First-principles data

| crystal | symmetry | system | method | result |
|---|---|---|---|---|
| Be2ZrTiO6 | R-3, no. 148 | - | r2SCAN meta-GGA | bulk elastic modulus 223 GPa |
| YW4B | Pmmn | - | PET-MAD, harmonic, on a structure that the potential relaxed and DFT didn't | minimum optical mode frequency at Γ from a machine-learning force field (MLFF, imaginary modes negative) 19 cm⁻¹; highest Γ-point phonon frequency without LO-TO splitting (machine-learning potential) 730 cm⁻¹; minimum phonon frequency over cell-doubling q-points with a machine-learned interatomic potential (negative values denote imaginary frequencies) 8 cm⁻¹; wavenumber of the largest imaginary mode from a machine-learned force field (written as negative, 0 if absent) 0 cm⁻¹; highest phonon frequency from a machine-learned interatomic potential 747 cm⁻¹; mean phonon frequency ⟨ω⟩ (MLIP) 216 cm⁻¹ |
| InMo3N5 | P-62m, no. 189 | - | r2SCAN meta-GGA | density 7.38 g/cm3; E_hull (compound itself excluded from the hull) 82 meV atom⁻¹; cohesive energy 5.18 eV per atom; electronic density of states at the Fermi level N(E_F) 0.22 per eV per atom |
| Pb5Se4Cl2 | C2/m | - | r2SCAN+rVV10 | bulk elastic modulus 27 GPa |
| CsMn2SbBr2 | P-42m, no. 111 | - | r2SCAN+rVV10 | cell volume per atom 32.1 Å3/atom |
| Co6InN3 | Cmmm | - | r2SCAN meta-GGA | cell volume per atom 16.3 Å3/atom |
| BiVO4 | Ama2 | - | r2SCAN meta-GGA | theoretical bandgap energy 3.06 eV |
| Cr7N | P-1, no. 2 | without spin polarization | r2SCAN meta-GGA | density 7.29 g/cm3; cohesive energy 3.50 eV per atom; electronic density of states at the Fermi level N(E_F) 0.795 per eV per atom |